{"compound": "low-density non-crystalline InGaZnO4 (mass density 4.75 g/cm³)", "system": "O atom (neighbours Ga at 1.85 Å (which has 4 O), Ga at 1.88 Å (4 O), In at 2.20 Å (6 O)), defect-free, quenched sample 6, 1 eV broadening, energy scale calibrated to ZnO's measured peak", "method": "LAK with a full core hole on r2SCAN geometries", "remark": "not checked against measurements; a learned potential made the glass", "absolute height of the 1st of 2 peaks in the oxygen K-edge absorption spectrum [Mb]": 1.16, "O K-edge absorption cross section at the 2nd of 2 peaks [Mb]": 0.88}
{"compound": "amorphous oxide of Ga and Zn in the atomic ratio 2:1", "system": "O atom (neighbours Ga at 1.81 Å (which has 4 O), Ga at 1.84 Å (4 O), Zn at 2.04 Å (4 O)), defect-free, quenched sample 1, 1 eV broadening, energy scale calibrated to ZnO's measured peak", "method": "r2SCAN with a full core hole", "remark": "not checked against measurements; a learned potential made the glass", "absolute height of the 1st of 2 peaks in the oxygen K-edge absorption spectrum [Mb]": 1.30, "O K-edge absorption cross section at the 2nd of 2 peaks [Mb]": 0.40}
{"compound": "amorphous oxide of Ga and Zn in the atomic ratio 1:5", "system": "O atom (neighbours Zn at 2.01 Å (which has 4 O), Zn at 2.01 Å (4 O), Zn at 2.02 Å (4 O), Zn at 2.06 Å (4 O)), defect-free, quenched sample 4, 1 eV broadening, energy scale calibrated to ZnO's measured peak", "method": "r2SCAN with a full core hole", "remark": "not checked against measurements; a learned potential made the glass", "absolute height of the 1st of 2 peaks in the oxygen K-edge absorption spectrum [Mb]": 1.27, "O K-edge absorption cross section at the 2nd of 2 peaks [Mb]": 0.43}
{"compound": "In2O3 (amorphous)", "system": "O atom (neighbours In at 2.09 Å (which has 6 O), In at 2.12 Å (6 O), In at 2.16 Å (6 O), In at 2.26 Å (6 O)), defect-free, quenched sample 6, 1 eV broadening, energy scale calibrated to ZnO's measured peak", "method": "LAK with a full core hole on r2SCAN geometries", "remark": "not checked against measurements; a learned potential made the glass", "absolute height of the 1st of 2 peaks in the oxygen K-edge absorption spectrum [Mb]": 0.98, "O K-edge absorption cross section at the 2nd of 2 peaks [Mb]": 0.84}
{"compound": "amorphous In-Ga-Zn oxide (In:Ga:Zn = 1:3:6)", "system": "O atom (neighbours Zn at 1.94 Å (which has 4 O), Zn at 1.96 Å (4 O), Zn at 1.97 Å (4 O), In at 2.36 Å (6 O)), defect-free, quenched sample 8, 1 eV broadening, energy scale calibrated to ZnO's measured peak", "method": "LAK with a full core hole on r2SCAN geometries", "remark": "not checked against measurements; a learned potential made the glass", "absolute height of the 1st of 4 peaks in the oxygen K-edge absorption spectrum [Mb]": 1.05, "O K-edge absorption cross section at the 2nd of 4 peaks [Mb]": 1.03, "O K-edge XANES peak cross-section (peak 3 of 4) [Mb]": 0.62, "O K-edge NEXAFS peak height (absolute cross section, 4th of 4 peaks) [Mb]": 0.54}
{"compound": "amorphous In-Zn oxide (In:Zn = 1:3)", "system": "O atom (neighbours Zn at 2.01 Å (which has 4 O), Zn at 2.05 Å (4 O), Zn at 2.06 Å (4 O), In at 2.18 Å (5 O)), defect-free, quenched sample 5, 1 eV broadening, energy scale calibrated to ZnO's measured peak", "method": "r2SCAN with a full core hole", "remark": "not checked against measurements; a learned potential made the glass", "absolute height of the 1st of 3 peaks in the oxygen K-edge absorption spectrum [Mb]": 1.18, "O K-edge absorption cross section at the 2nd of 3 peaks [Mb]": 0.66, "O K-edge XANES peak cross-section (peak 3 of 3) [Mb]": 0.46}
{"compound": "amorphous indium gallium zinc oxide with an atomic ratio of In:Ga:Zn = 3:2:1", "system": "O atom (neighbours Ga at 1.87 Å (which has 5 O), Zn at 2.02 Å (4 O), Zn at 2.03 Å (5 O), In at 2.20 Å (6 O)), defect-free, quenched sample 1, 1 eV broadening, energy scale calibrated to ZnO's measured peak", "method": "r2SCAN with a full core hole", "remark": "not checked against measurements; a learned potential made the glass", "absolute height of the 1st of 4 peaks in the oxygen K-edge absorption spectrum [Mb]": 0.92, "O K-edge absorption cross section at the 2nd of 4 peaks [Mb]": 0.98, "O K-edge XANES peak cross-section (peak 3 of 4) [Mb]": 1.00, "O K-edge NEXAFS peak height (absolute cross section, 4th of 4 peaks) [Mb]": 0.41}
{"compound": "amorphous indium gallium zinc oxide with an atomic ratio of In:Ga:Zn = 1:4:1", "system": "mean spectrum of 8 random O atoms, defect-free, quenched sample 1, 1 eV broadening, energy scale calibrated to ZnO's measured peak", "method": "LAK with a full core hole on r2SCAN geometries", "remark": "not checked against measurements; a learned potential made the glass", "O K-edge XANES peak cross-section (only peak) [Mb]": 1.13}
{"compound": "amorphous oxide of In and Zn in the atomic ratio 1:1", "system": "O atom (neighbours Zn at 1.89 Å (which has 4 O), Zn at 1.96 Å (5 O), In at 2.06 Å (5 O)), defect-free, quenched sample 5, 1 eV broadening, energy scale calibrated to ZnO's measured peak", "method": "r2SCAN with half a core hole", "remark": "not checked against measurements; a learned potential made the glass", "absolute height of the 1st of 3 peaks in the oxygen K-edge absorption spectrum [Mb]": 0.87, "O K-edge absorption cross section at the 2nd of 3 peaks [Mb]": 1.09, "O K-edge XANES peak cross-section (peak 3 of 3) [Mb]": 0.56}
{"compound": "amorphous indium gallium zinc oxide with an atomic ratio of In:Ga:Zn = 2:3:1", "system": "O atom (neighbours Ga at 1.90 Å (which has 5 O), Ga at 2.01 Å (5 O), In at 2.17 Å (6 O), Ga at 2.19 Å (5 O); 2.4 Å from the defect) at an O vacancy (charge +2; the missing O was bonded to 1 In and 2 Ga; nearest metals In at 2.1 Å, Ga at 2.3 Å, Ga at 2.5 Å, Ga at 2.6 Å and Ga at 3.5 Å), 1 eV broadening, energy scale calibrated to ZnO's measured peak", "method": "r2SCAN with half a core hole", "remark": "not checked against measurements; a learned potential made the glass", "absolute height of the 1st of 2 peaks in the oxygen K-edge absorption spectrum [Mb]": 1.40, "O K-edge absorption cross section at the 2nd of 2 peaks [Mb]": 1.09}
{"compound": "amorphous indium gallium zinc oxide with an atomic ratio of In:Ga:Zn = 2:1:3", "system": "O atom (neighbours Ga at 1.85 Å (which has 4 O), Zn at 1.87 Å (4 O), In at 2.21 Å (5 O)), defect-free, quenched sample 1, 1 eV broadening, energy scale calibrated to ZnO's measured peak", "method": "r2SCAN with half a core hole", "remark": "not checked against measurements; a learned potential made the glass", "absolute height of the 1st of 3 peaks in the oxygen K-edge absorption spectrum [Mb]": 0.85, "O K-edge absorption cross section at the 2nd of 3 peaks [Mb]": 1.05, "O K-edge XANES peak cross-section (peak 3 of 3) [Mb]": 0.93}
{"compound": "amorphous oxide of Ga and Zn in the atomic ratio 5:1", "system": "O atom (neighbours Ga at 1.82 Å (which has 4 O), Ga at 1.84 Å (4 O), Zn at 1.99 Å (4 O)), defect-free, quenched sample 5, 1 eV broadening, energy scale calibrated to ZnO's measured peak", "method": "r2SCAN with half a core hole", "remark": "not checked against measurements; a learned potential made the glass", "absolute height of the 1st of 5 peaks in the oxygen K-edge absorption spectrum [Mb]": 1.35, "O K-edge absorption cross section at the 2nd of 5 peaks [Mb]": 1.36, "O K-edge XANES peak cross-section (peak 3 of 5) [Mb]": 0.59, "O K-edge NEXAFS peak height (absolute cross section, 4th of 5 peaks) [Mb]": 0.49, "O K-edge NEXAFS peak height (absolute cross section, 5th of 5 peaks) [Mb]": 0.42}
{"compound": "amorphous oxide of Ga and Zn in the atomic ratio 1:2", "system": "O atom (neighbours Zn at 1.97 Å (which has 4 O), Zn at 1.97 Å (4 O), Zn at 1.98 Å (4 O), Zn at 2.25 Å (4 O); 2.31 Å from the defect) at an O vacancy (charge 0; the missing O was bonded to 4 Zn; nearest metals Zn at 1.7 Å, Zn at 1.8 Å, Zn at 2.0 Å, Zn at 3.1 Å and Zn at 3.3 Å), 1 eV broadening, energy scale calibrated to ZnO's measured peak", "method": "r2SCAN with half a core hole", "remark": "not checked against measurements; a learned potential made the glass", "absolute height of the 1st of 2 peaks in the oxygen K-edge absorption spectrum [Mb]": 1.26, "O K-edge absorption cross section at the 2nd of 2 peaks [Mb]": 0.73}
{"compound": "amorphous In-Zn oxide (In:Zn = 5:1)", "system": "O atom (neighbours Zn at 1.85 Å (which has 4 O), In at 2.04 Å (5 O), In at 2.04 Å (6 O)), defect-free, quenched sample 4, 1 eV broadening, energy scale calibrated to ZnO's measured peak", "method": "r2SCAN with half a core hole", "remark": "not checked against measurements; a learned potential made the glass", "absolute height of the 1st of 2 peaks in the oxygen K-edge absorption spectrum [Mb]": 0.90, "O K-edge absorption cross section at the 2nd of 2 peaks [Mb]": 0.90}
{"compound": "amorphous oxide of In and Zn in the atomic ratio 1:5", "system": "O atom (neighbours Zn at 1.89 Å (which has 4 O), Zn at 1.92 Å (4 O), Zn at 1.95 Å (4 O), Zn at 2.39 Å (5 O)), defect-free, quenched sample 2, 1 eV broadening, energy scale calibrated to ZnO's measured peak", "method": "r2SCAN with a full core hole", "remark": "not checked against measurements; a learned potential made the glass", "absolute height of the 1st of 3 peaks in the oxygen K-edge absorption spectrum [Mb]": 0.78, "O K-edge absorption cross section at the 2nd of 3 peaks [Mb]": 1.06, "O K-edge XANES peak cross-section (peak 3 of 3) [Mb]": 0.38}
{"compound": "amorphous oxide of In and Ga in the atomic ratio 1:1", "system": "O atom (neighbours Ga at 1.91 Å (which has 5 O), In at 2.08 Å (5 O), In at 2.13 Å (5 O)), defect-free, quenched sample 5, 1 eV broadening, energy scale calibrated to ZnO's measured peak", "method": "r2SCAN with half a core hole", "remark": "not checked against measurements; a learned potential made the glass", "absolute height of the 1st of 3 peaks in the oxygen K-edge absorption spectrum [Mb]": 0.80, "O K-edge absorption cross section at the 2nd of 3 peaks [Mb]": 0.98, "O K-edge XANES peak cross-section (peak 3 of 3) [Mb]": 0.85}